Simulation summary

- gas-phase reaction SiCl4 + H2O → SiCl3(OH) + HCl: ωB97M-V//PBE0-D3(BJ) reaction enthalpy at 298 K -20.3 kJ/mol, Gibbs energy of reaction at 298 K and 1 bar -26 kJ/mol, Gibbs energy of reaction at 500 K and 1 bar -30 kJ/mol, Gibbs energy of reaction at 700 K and 1 bar -34 kJ/mol
- clean Si(001)-(2×1) surface, ε_xx = ε_yy = −3.0%, reaction Si2H6(g) → SiH3* + SiH3* (dissociative adsorption; the two halves go to facing atoms of two dimer rows) at whichever two nearby dimer atoms give the lowest path (bare Si and bare Si), slab model with a 2.22 nm² lateral cell: r2SCAN+rVV10 (remark: a state with two lone dangling bonds may have a lower, spin-polarized form) length of the new Si-Si bond in the product (shorter of two) 2.34 Å, length of the new Si-Si bond in the product (longer of two) 2.35 Å
- the aqueous reaction SiF(NH2)2(N(SiH3)2) + H2O → SiF(OH)(NH2)2 + SiH3(NHSiH3), undissociated molecules at 1 mol/L in pure water, no explicit solvent: r2SCAN-D4/SMD//B3LYP-D4 (remark: checked against only a few measurements) Gibbs energy of reaction at 25 °C -42.7 kJ/mol
- NH3 at an sulfur site in freestanding monolayer 2H-MoS2: rev-vdW-DF2 (remark: the same atoms are lower as another defect; not checked against measurements) formation energy when neutral (from N2 gas, H2 gas and α-S) 1.79 eV
- amorphous Ga-Zn oxide (Ga:Zn = 5:1), Ga atom (bonded to 4 O; 3.12 Å from the defect) at interstitial H (charge -1; as H on metal; nearest metals Ga at 1.5 Å, Ga at 1.8 Å, Ga at 3.0 Å, Ga at 3.1 Å and Ga at 3.2 Å): DFT (r2SCAN) (remark: such values missed their lab check; a learned potential made the glass; usually not the lowest form at this charge) quadrupole coupling C_Q of ⁷¹Ga 31.0 MHz, field-gradient asymmetry η 0.37
- CHF3 adsorbed on bare Ru(0001), coverage 0.99 per nm², intact: rev-vdW-DF2 (remark: the same calculation in r2SCAN+rVV10 missed its lab check) adsorption energy (negative if bound) -0.17 eV
- Al2O3 on (001) silicon, O atom (bonded to 1 Si at 1.68 Å and 2 Al at 1.84 to 2.10 Å; 1.8 Å from the defect's centre; 1.2 Å into the amorphous Al2O3 from the interface) at an O vacancy (charge 0; 0.2 Å into the amorphous Al2O3 from the interface) in a stack: PBEsol ΔSCF on HSE06 geometries (remark: atoms' shifts narrowly missed their lab check; one small model of the interface; includes a wider rearrangement of the stack) core-level O 1s binding-energy shift (relative to the same atom without the defect) -0.46 eV, initial-state part of the O 1s shift (relative to the same atom without the defect) -0.27 eV, final-state (screening) part of the O 1s shift (relative to the same atom without the defect) -0.19 eV
- gas-phase dissociative ionization e⁻ + SnMe(NH2)2 → Sn(NH2)2 + CH3⁺ + 2 e⁻: CCSD(T)//ωB97X-D3(BJ) (remark: not checked against measurements) thermochemical threshold energy at 0 K 10.62 eV
- the aqueous cleavage of the Si-C bond of Si(OH)3-CH2Si(OH)3 (a cluster model of SiC or SiCO) by OH⁻, 3 further explicit waters, etchant at 1 mol/L, associative path: PBE0-D3(BJ)/SMD//B3LYP-D4 (remark: this method missed its lab check; the change with temperature is unreliable) log10 of the Eyring rate per bond in s⁻¹ (80 °C, 1 mol/L of etchant) -3.0
- SiMe3(NMe2) adsorbed on bare monoclinic WO3(001), molecular adsorption, coverage 0.92 nm⁻²: r2SCAN+rVV10 (remark: not checked against measurements) adsorption energy (negative if bound) -0.96 eV
- wurtzite BeO, zinc at the beryllium position, charge-neutral: hybrid DFT (HSE06) distance from Zn to O (the 3 nearest O) 1.87 Å, stretching force constant between Zn and O (the 3 nearest O) 13.0 eV/Å², distance from Zn to O (the 4th nearest O) 1.87 Å, stretching force constant between Zn and O (the 4th nearest O) 12.0 eV/Å²
- gas-phase reaction PtMe2(cod) → PtMe(cod) + Me, cod: 1,5-cyclooctadiene: ωB97M(2)//PBE0-D3(BJ) (remark: not checked against measurements) bond dissociation enthalpy at 298 K 309.3 kJ/mol
- amorphous In-Zn-O with In:Zn = 1:3, O atom (bonded to 4 Zn; 3.18 Å from the defect) at interstitial H (charge -1; as a hydroxyl; nearest metals In at 2.4 Å, Zn at 2.5 Å, Zn at 2.6 Å, Zn at 2.8 Å and Zn at 2.9 Å): LAK on r2SCAN geometries (remark: such values missed their lab check; a learned potential made the glass; it may ionize in a larger cell; metals trap two of the electrons, and in HSE06 such forms are almost never as stable as charge +1; includes a lasting rearrangement of the glass) quadrupole coupling C_Q of ¹⁷O -2.05 MHz
- reaction CH3* + O* → CH2* + OH* on the Mo(321) surface: r2SCAN+rVV10//rev-vdW-DF2 (remark: not checked against measurements) reaction energy (each species adsorbed separately) 0.69 eV
- SiO2(101) surface (α-cristobalite) bearing 4.9 OH/nm² as single silanols, reaction O-Zr(NMe2)3* + H2O → O-Zr(NMe2)2(OH)* + HNMe2 (co-reactant's ligand exchange; following O-H* + Zr(NMe2)4 → O-Zr(NMe2)3* + HNMe2; the grafted Zr is bonded to one O and one OH of the surface), slab model with a 1.63 nm² lateral cell: HSE06-D3(BJ)//r2SCAN+rVV10 (remark: not checked against measurements; other bonds change too; the starting surface has a lower form) reaction energy (from the separated reactants to the separated products) -1.35 eV, reaction energy (from the separated reactants to the adsorbed products, before desorption) -1.36 eV
- 4H-SiC in P63mc, Mo on Si's site, in its lowest form at each charge: DFT (r2SCAN) (remark: not checked against measurements) lowest principal value of the elastic dipole (positive if it expands the crystal) (charge +1, Fermi level at the valence band top) 2.5 eV, middle principal value of the elastic dipole (positive if it expands the crystal) (charge +1, Fermi level at the valence band top) 10.7 eV, highest principal value of the elastic dipole (positive if it expands the crystal) (charge +1, Fermi level at the valence band top) 13.0 eV